Computed values

formula	space group	case	method	remark	result
orthorhombic CuV	Cmmm	-	DFT-HSE06	-	calculated band gap 0.00 eV
monoclinic BeSe2Te3Zn4	Cm	at a pressure of 1 GPa	DFT-PBEsol	doubtful	static dielectric constant 10.5
trigonal Hg2MgS6Zn3	P3m1	at a pressure of 1 GPa	evGW0@r²SCAN	-	calculated band gap 1.98 eV
monoclinic AlAsPSc	Cc	-	DFT-r2SCAN	doubtful	hole mass (harmonic mean over directions) 1.572 m_e
rhombohedral Al2As4PSb3	R3m	-	mTASK	-	calculated band gap 0.00 eV
Y2OsAgC	P4/mmm	-	HISS	-	elastic constant C33 495.9 GPa; elastic constant C44 43.16 GPa; Poisson's ratio (Hill average) 0.274; longitudinal speed of sound in a polycrystal 5.112 km/s; transverse speed of sound in a polycrystal 2.854 km/s; elastic Debye temperature 353.5 K
wurtzite AlN	-	+0.75% [0001]/[1-100] shear strain	DFT-r2SCAN	-	energy relative to the unstrained cell 0.222 meV/atom; shear stress 0.930 GPa
V5Pd	Cmmm	at 1.5 GPa	MACE-MPA-0 (machine-learned potential)	without LO-TO splitting	highest zone-center phonon 253 cm⁻¹
monoclinic BrCl3Se4V4	Cm	-	HSE06+D3(BJ)	-	magnetic moment 0.67 μB per atom
monoclinic Ag3CdPt6	Pm	(010) plane strained biaxially by +0.75%	DFT-PBEsol	without LO-TO splitting	highest zone-center phonon 207 cm⁻¹
rhombohedral AsF3O4Sn3	R3	cell parameters taken from Sn3PO4F3	DFT-HSE06	-	calculated smallest direct gap 4.520 eV
cubic Ag5Sr	F-43m	at a pressure of 1.5 GPa	HISS	-	calculated band gap 0.00 eV